Crystal	Case	Theory	Remark	Result
amorphous InGaZnO4 of low density (5.53 g/cm³)	In atom (bonded to 4 O at 2.01 to 2.14 Å), defect-free, quenched sample 7	r²SCAN	such values missed their lab check, which had only other elements; a learned potential made the glass	¹¹⁵In quadrupolar coupling constant C_Q 319 MHz; η<sub>Q</sub> 0.65
methylated amorphous SiO<sub>2</sub> with 2.8 × 10¹⁴ Si-CH<sub>3</sub>/cm² and 1.4 × 10¹⁴ OH/cm² (SiOCH model)	reaction C-H* + RuO4 → C-(RuO4·H)* at a full inhibitor layer of (dimethylamino)trimethylsilane (bound by SiMe3(NMe2) + H* → SiC3H9* + C2H7N; 0.7 per nm²), 1.45 nm² of surface per supercell	r2SCAN+rVV10	not checked against measurements; one patch of a glass that a learned potential made; the slab may have a lower form	ΔE<sub>TS</sub> (vs. separated reactants) 0.78 eV; activation barrier from the adsorbed state 1.38 eV; ΔE‡ shift of the TS level by the inhibitor (inhibited − uninhibited, best site on each) 0.00 eV; ΔE<sub>r</sub> for forming the adsorbed products from the non-interacting reactants -0.91 eV